Computed values

Crystal, Case, Functional, Remark, "Et − Ev (+2/+1), a-InGaZnO4 [eV]", "Et − Ev (+2/0), a-InGaZnO4 [eV]"
an O vacancy near the interface of amorphous SiO2 on amorphous InGaZnO4 (model 2), "0.5 Å into the amorphous SiO2 from interface 2, at a site bonded to 1 Si + 2 Zn", DFT (r2SCAN), one site in one model; one charge is only metastable; includes a wider rearrangement of the stack; not converged with the cell's size; the same calculation in HSE06 missed its lab check, 2.24, 1.76